DFT results

| Formula | Space group | Theory | CBM effective mass [m₀] |
|---|---|---|---|
| orthorhombic K2LiZnBr5 | No. 36 | r²SCAN+rVV10 | 0.42 |
| orthorhombic SrTcO3 | - | DFT-r2SCAN | 0.55 |